Calculated properties

According to r2SCAN meta-GGA, Li6O2ClBr (space group No. 123) (-2% biaxial strain in the (001) plane) has a lattice constant a of 3.824 Å, a unit-cell parameter c of 7.923 Å, a ρ_calc of 2.709 g/cm^3, a mean nearest-neighbor separation of 2.084 Å, a shortest Li–neighbor distance in the first coordination shell of 1.912 Å and a maximum distance from Li to its first-shell neighbors of 2.024 Å.

According to GGA-PBEsol, Sc2O2S (space group P63/mmc) (+1.5% uniaxial strain along [1-100]) has a lattice constant a of 3.544 Å, a unit-cell parameter c of 12.41 Å, a ρ_calc of 3.827 g/cm^3, a mean nearest-neighbor separation of 2.214 Å, a shortest Sc–neighbor distance in the first coordination shell of 2.094 Å and a maximum distance from Sc to its first-shell neighbors of 2.141 Å. Experimentally, unstrained Sc2O2S (hexagonal, P63/mmc) has a = 3.527 Å.

According to PBE+D3(BJ), Ba2PbSnH8 (space group No. 99) has a lattice constant a of 4.243 Å, a unit-cell parameter c of 10.16 Å, a ρ_calc of 5.523 g/cm^3 and a mean nearest-neighbor separation of 2.251 Å.

At the GGA-PBEsol level, PdAu (space group No. 166) (+1.5% biaxial strain in the (0001) plane) shows a lattice constant a of 2.860 Å, a unit-cell parameter c of 13.52 Å, a ρ_calc of 15.78 g/cm^3, a mean nearest-neighbor separation of 2.794 Å, a shortest Au–neighbor distance in the first coordination shell of 2.794 Å and a maximum distance from Au to its first-shell neighbors of 2.860 Å.

According to r2SCAN+D3(BJ), W4SSe6Te (space group No. 8) has a lattice constant a of 26.97 Å, a b lattice parameter of 3.311 Å, a unit-cell parameter c of 5.730 Å, a ρ_calc of 9.090 g/cm^3, a mean nearest-neighbor separation of 2.515 Å and a β (conventional cell) of 102.3 degrees.

At the GGA-PBEsol level, a sheet of CoCrS2Br2 shows a lattice constant a of 3.410 Å, a b lattice parameter of 4.512 Å, a mean nearest-neighbor separation of 2.321 Å, a geometric thickness (center to center of the outermost atoms) of 5.492 Å, a shortest Co–neighbor distance in the first coordination shell of 2.221 Å and a maximum distance from Co to its first-shell neighbors of 2.379 Å.

According to GGA-PBEsol, TiIrPd2Si4 (space group No. 6) (+1% biaxial strain in the (001) plane) has a lattice constant a of 5.243 Å, a b lattice parameter of 3.911 Å, a unit-cell parameter c of 6.087 Å, a ρ_calc of 8.247 g/cm^3, a mean nearest-neighbor separation of 2.468 Å and a shortest Ti–neighbor distance in the first coordination shell of 2.521 Å.

At the PBE+D3(BJ) level, GaTaSe4 (space group No. 10) (-1.5% uniaxial strain along [001]) shows a lattice constant a of 5.882 Å, a b lattice parameter of 3.544 Å, a unit-cell parameter c of 6.409 Å, a ρ_calc of 7.045 g/cm^3, a mean nearest-neighbor separation of 2.557 Å and a shortest Ta–neighbor distance in the first coordination shell of 2.579 Å.

According to GGA-PBE, PtNi3Ge4 (space group No. 6) has a lattice constant a of 5.471 Å, a b lattice parameter of 3.560 Å, a unit-cell parameter c of 5.977 Å, a ρ_calc of 9.437 g/cm^3, a mean nearest-neighbor separation of 2.395 Å and a β (conventional cell) of 90.13 degrees.

At the rev-vdW-DF2 level, NbSn2S3Se3 (space group P3m1) (at 0.5 GPa) shows a lattice constant a of 3.642 Å, a unit-cell parameter c of 17.77 Å, a ρ_calc of 5.395 g/cm^3, a mean nearest-neighbor separation of 2.613 Å and a mean distance between the niobium site and the 6 closest atoms of 2.639 Å.

At the GGA-PBE level, Zn2SnGeN4 (space group No. 7) (at 7.5 GPa) shows a lattice constant a of 5.314 Å, a b lattice parameter of 5.627 Å, a unit-cell parameter c of 8.417 Å, a ρ_calc of 6.428 g/cm^3, a mean nearest-neighbor separation of 1.926 Å and a shortest Ge–neighbor distance in the first coordination shell of 1.860 Å.

At the PBE+D3(BJ) level, MoReS2Se2 (space group P3m1) shows a lattice constant a of 3.183 Å, a unit-cell parameter c of 12.36 Å, a ρ_calc of 7.721 g/cm^3 and a mean nearest-neighbor separation of 2.437 Å.

According to r2SCAN meta-GGA, rutile-type calcium bromide (space group No. 136) (at 1 GPa) has a lattice constant a of 6.737 Å, a unit-cell parameter c of 4.327 Å, a ρ_calc of 3.381 g/cm^3, a mean nearest-neighbor separation of 2.870 Å, a shortest Ca–neighbor distance in the first coordination shell of 2.870 Å and a maximum distance from Ca to its first-shell neighbors of 2.875 Å. Experimentally, CaBr2 (orthorhombic, Pnnm) at ambient pressure has a density of 3.353 g/cm³ (298 K).

At the r2SCAN meta-GGA level, ThRu3Si2 (space group No. 191) (+1% biaxial strain in the (11-20) plane) shows a lattice constant a of 5.675 Å, a unit-cell parameter c of 3.596 Å, a ρ_calc of 9.880 g/cm^3, a mean nearest-neighbor separation of 2.562 Å, a shortest Th–neighbor distance in the first coordination shell of 3.249 Å and a maximum distance from Th to its first-shell neighbors of 3.596 Å.

At the PBE+D3(BJ) level, AlB2N3 (space group No. 38) shows a lattice constant a of 6.701 Å, a b lattice parameter of 2.698 Å, a unit-cell parameter c of 14.44 Å, a ρ_calc of 2.305 g/cm^3 and a mean nearest-neighbor separation of 1.546 Å.

At the GGA-PBEsol level, LiTiWO5 (space group No. 38) (-0.75% uniaxial strain along [001]) shows a lattice constant a of 10.11 Å, a b lattice parameter of 3.795 Å, a unit-cell parameter c of 9.636 Å, a ρ_calc of 5.723 g/cm^3, a mean nearest-neighbor separation of 1.875 Å and a shortest O–neighbor distance in the first coordination shell of 1.799 Å.